Calculated properties

Crystal  Space group  Case  Functional  ΔE relative to the Immm ordered structure (67% unlike pairs) [meV per atom]
Fe7Co2Al3  Immm, no. 71  Immm ordered phase, 33% dissimilar pairs  EAM (force field)  -21.71